DFT results

Crystal; Symmetry; Case; Functional; Result
CuAu-I ordered In0.5Ga0.5As; -; iridium replacing gallium (Ir_Ga), In and Ga in alternate (001) planes (the real alloy is mostly random), charge +2; r²SCAN; "average net Bader charge of 4 arsenic atoms at a distance of 2.4 Å from the defect centre -0.38 e; average net Bader charge of 4 gallium atoms at a distance of 4.2 Å from the defect centre 0.66 e; average net Bader charge of 8 indium atoms at a distance of 4.2 Å from the defect centre 0.69 e"
zinc-blende GaAs; F-43m; B on Ga's site next to Cu on Ga's site, charge -2; r²SCAN; "Bader partial charge q on one arsenic atom lying 1.2 Å from the defect center -0.45 e; average net Bader charge of 2 arsenic atoms at a distance of 2.9 Å from the defect centre -0.54 e; average net Bader charge of 2 arsenic atoms at a distance of 3.1 Å from the defect centre -0.58 e; average net Bader charge of 2 gallium atoms at a distance of 3.3 Å from the defect centre 0.65 e; average net Bader charge of 2 gallium atoms at a distance of 3.4 Å from the defect centre 0.65 e; Bader partial charge q on one arsenic atom lying 3.9 Å from the defect center -0.54 e"